Calculated properties

| compound | space group | system | functional | Bader charge on Fe for defect charge state q = +3 [e] | Bader charge on Fe for defect charge state q = +2 [e] | Bader charge on Fe for defect charge state q = +1 [e] | Bader charge on Fe for defect charge state q = 0 [e] |
|---|---|---|---|---|---|---|---|
| ordered ZnSe0.25S0.75 | P-43m, No. 215 | iron in an interstitial position, ordered phase of the alloy | DFT-r2SCAN | 1.16 | 0.98 | 0.66 | 0.41 |